[r2SCAN] Pd6Te [R-3m, No. 166]: ΔEf = -0.14 eV atom⁻¹
[r2SCAN] GeBO2 [C2, No. 5]: ΔEf = -1.81 eV atom⁻¹
[r2SCAN] Hf2Mo2N [Pmmm]: ΔEf = -0.81 eV atom⁻¹
[r2SCAN] spinel ZnAl2Se4: ΔEf = -0.95 eV atom⁻¹
[r²SCAN+rVV10] Mn2Sc2Se5 [C2/c, No. 15]: ΔEf = -1.48 eV atom⁻¹
[r²SCAN+rVV10] La2ZnRhSe6 [P1, No. 1]: ΔEf = -1.45 eV atom⁻¹
[r2SCAN] VAs [Cmcm, No. 63]: ΔEf = -0.66 eV atom⁻¹
[r2SCAN] Hg3Cd4Te6I2 [Cm, No. 8]: ΔEf = -0.43 eV atom⁻¹
[r2SCAN] Sc3VFe5 [R-3m, No. 166]: ΔEf = -0.15 eV atom⁻¹
[r²SCAN+rVV10] antiperovskite Ca3SnO [Pm-3m]: ΔEf = -1.85 eV atom⁻¹
[r²SCANh] NaLuZnWO6 [P2_1, No. 4]: ΔEf = -2.60 eV atom⁻¹
[r2SCAN] Na2AgO2 [Immm, No. 71]: ΔEf = -1.00 eV atom⁻¹